* ZrO2:Ti (Pca2₁, Ti on 6.25% of cation sites), (001) film at -1% biaxial strain, one quasi-random Zr30Ti2O64 cell, single domain, axis 1 the long one and 3 along the polarization as counted from fluorite: r²SCAN+rVV10 (remark: not checked against measurements) stiffness tensor element c11 390 GPa, stiffness tensor element c22 384 GPa, stiffness tensor element c33 384 GPa, stiffness tensor element c23 129 GPa, stiffness tensor element c13 110 GPa, stiffness tensor element c12 157 GPa
* BN (boron nitride) (#216), anti-phase boundary on the (110) plane, after sliding sideways from the ideal structure, under 3% tensile strain along the plane's normal, counting the work against that constant stress: r2SCAN expansion normal to the fault plane 0.08 angstrom